Ba$_{3}$FeN$_{3}$ [P6$_{3}$/m] was studied in r²SCAN, where its Bader volume averaged over Ba sites equals 29.4 Å3, its Bader volume averaged over Fe sites equals 14.2 Å3 and its Bader volume averaged over N sites equals 17.6 Å3. Within r²SCAN, Ni$_{3}$Ga$_{7}$ [Im-3m] is found to have a reflectance (λ = 450 nm) of 62 %, a reflectance (λ = 550 nm) of 62 %, a reflectance (λ = 633 nm) of 58 % and a reflectance (λ = 650 nm) of 59 %. PtBr$_{2}$Cl$_{6}$ [C2/c] was studied in r2SCAN+rVV10, where its distance to the convex hull equals 52 meV per atom, its atomisation energy per atom equals 2.25 eV/atom, its mass density equals 3.96 g/cc and its E$_{form}$ (SOC) equals -0.371 eV/atom. Ge$_{2}$B$_{2}$O$_{5}$ [P1] was studied in r2SCAN shifted to the HSE06 gap, where its direct optical absorption onset E$_{onset}$ at 1 μm⁻¹ equals 4.50 eV, its computed onset–gap separation (E$_{onset}$ − E$_{gap}$) equals 0.15 eV, its direct optical absorption onset E$_{onset}$ at 10 μm⁻¹ equals 4.95 eV, its 589 nm absorption coefficient due to k-conserving transitions equals 0.00 per μm and its ideal PCE at 0.5 μm absorber thickness (direct transitions only) equals 0.0 %.